{"compound": "SrMgZnGa2", "space_group": "I-4m2, tetragonal", "system": "at 4 GPa", "method": "PET-OMat-S (machine-learned potential)", "lowest optical phonon at the zone centre (negative if imaginary) [cm⁻¹]": 92.89}
{"compound": "CoNi5", "space_group": "P4/mmm", "system": "+0.8% uniaxial strain along [110]", "method": "MACE-MPA-0 (machine-learned potential)", "lowest optical phonon at the zone centre (negative if imaginary) [cm⁻¹]": 109.6}
{"compound": "NiAs-type NbS", "space_group": "P63/mmc", "system": "+2% uniaxial strain along [1-100]", "method": "HISS", "lowest optical phonon at the zone centre (negative if imaginary) [cm⁻¹]": 156.7}
{"compound": "Al2Ga2SbAs3", "space_group": "Pmm2, orthorhombic", "system": "+1.5% biaxial strain in the (001) plane", "method": "MACE-MPA-0+D3(BJ) (machine-learned potential)", "lowest optical phonon at the zone centre (negative if imaginary) [cm⁻¹]": 58.36}
{"compound": "Sr2CoCu", "space_group": "R3m, rhombohedral", "method": "MACE-MPA-0 (machine-learned potential)", "lowest optical phonon at the zone centre (negative if imaginary) [cm⁻¹]": 72.92}
{"compound": "IrC", "space_group": "P63/mmc, hexagonal", "system": "on the lattice of IrB", "method": "hybrid DFT (HSE06)", "lowest optical phonon at the zone centre (negative if imaginary) [cm⁻¹]": -1028}
{"compound": "Al5PAs2Sb2", "space_group": "R3m", "method": "DFT (r2SCAN)", "lowest optical phonon at the zone centre (negative if imaginary) [cm⁻¹]": 43.92, "mean lattice thermal conductivity at 300 K [W/(m K)]": 33.31, "lattice thermal conductivity across the c axis at 300 K [W/(m K)]": 39.49, "mean lattice thermal conductivity at 300 K with a single isotope of each element [W/(m K)]": 33.79}
{"compound": "Ga3AlPAs3", "space_group": "R3m", "method": "DFT (r2SCAN)", "lowest optical phonon at the zone centre (negative if imaginary) [cm⁻¹]": 53.88}
{"compound": "Al4NP2As", "space_group": "P-4m2, tetragonal", "method": "DFT (r2SCAN)", "lowest optical phonon at the zone centre (negative if imaginary) [cm⁻¹]": 96.35}
{"compound": "NaAg3SiSe4", "space_group": "P-43m", "method": "DFT (r2SCAN)", "lowest optical phonon at the zone centre (negative if imaginary) [cm⁻¹]": -35.74, "birefringence (extraordinary less ordinary index)": 0.000}
{"compound": "rock-salt HfN", "space_group": "Fm-3m", "system": "+1.8% shear strain between [001] and [110]", "method": "DFT (PBEsol)", "lowest optical phonon at the zone centre (negative if imaginary) [cm⁻¹]": 510.7}
{"compound": "Y2RuNiZn", "space_group": "Imm2, orthorhombic", "method": "hybrid DFT (HSE06)", "lowest optical phonon at the zone centre (negative if imaginary) [cm⁻¹]": 88.10}
{"compound": "SrPbF6", "space_group": "R-3", "system": "on the lattice of SrSnF6", "method": "DFT (PBEsol)", "lowest optical phonon at the zone centre (negative if imaginary) [cm⁻¹]": 47.92}
{"compound": "Ca2HgF6", "space_group": "Immm, orthorhombic", "method": "DFT (LDA)", "lowest optical phonon at the zone centre (negative if imaginary) [cm⁻¹]": 101.3}
{"compound": "Ti2Zr2N3", "space_group": "C2/m", "method": "MACE-MPA-0 (machine-learned potential)", "lowest optical phonon at the zone centre (negative if imaginary) [cm⁻¹]": 129.0}
{"compound": "Sb2O3", "space_group": "P31c", "method": "DFT (r2SCAN)", "remark": "doubtful", "lowest optical phonon at the zone centre (negative if imaginary) [cm⁻¹]": 48.65}
{"compound": "hexagonal Ni3Sn", "system": "+0.8% biaxial strain in the (10-10) plane", "method": "hybrid DFT (HSE06)", "lowest optical phonon at the zone centre (negative if imaginary) [cm⁻¹]": 100.3}
{"compound": "SrCd2Br5Cl", "space_group": "Cm, monoclinic", "method": "DFT (r2SCAN)", "lowest optical phonon at the zone centre (negative if imaginary) [cm⁻¹]": 27.28, "mean electronic relative permittivity": 3.221, "long-wavelength refractive index (mean over directions)": 1.795}
{"compound": "In2ZrF6", "space_group": "P-3m1, trigonal", "system": "-2.4% biaxial strain in the (0001) plane", "method": "optB88-vdW", "lowest optical phonon at the zone centre (negative if imaginary) [cm⁻¹]": 49.29}
{"compound": "Al3BN2P2", "space_group": "P-4m2, tetragonal", "system": "+1.6% biaxial strain in the (001) plane", "method": "hybrid DFT (HSE06)", "lowest optical phonon at the zone centre (negative if imaginary) [cm⁻¹]": 187.0}
{"compound": "InGaAl4P6", "space_group": "P3m1, trigonal", "system": "-3% biaxial strain in the (0001) plane, other dimensions held", "method": "DFT (PBEsol)", "lowest optical phonon at the zone centre (negative if imaginary) [cm⁻¹]": 41.08, "mean electronic relative permittivity": 8.948, "long-wavelength refractive index (mean over directions)": 2.991, "birefringence (extraordinary less ordinary index)": 0.052}
{"compound": "W4Ti3", "space_group": "R3m", "method": "DFT (PBEsol)", "lowest optical phonon at the zone centre (negative if imaginary) [cm⁻¹]": 112.5, "resistivity from phonons at 300 K (in the basal plane) [μΩ cm]": 29.31, "resistivity from phonons at 300 K (along c) [μΩ cm]": 30.37, "electron-phonon coupling constant λ": 0.562, "electrons' mean free path at 300 K [nm]": 3.772}
{"compound": "ZrAl2", "space_group": "P6/mmm, hexagonal", "system": "-3% uniaxial strain along [1-100]", "method": "vdW-DF3-opt2", "lowest optical phonon at the zone centre (negative if imaginary) [cm⁻¹]": 136.8}
{"compound": "LiInO2", "space_group": "I-42d, tetragonal", "method": "DFT (r2SCAN)", "lowest optical phonon at the zone centre (negative if imaginary) [cm⁻¹]": 121.5, "mean electronic relative permittivity": 3.708, "long-wavelength refractive index (mean over directions)": 1.926, "birefringence (extraordinary less ordinary index)": 0.043}